## Hg2SSe [Amm2, No. 38]
BLYP results
density of states within about 0.2 eV of the Fermi level: 0.336 states/eV per atom
mean Fermi velocity: 5.055 10⁵ m/s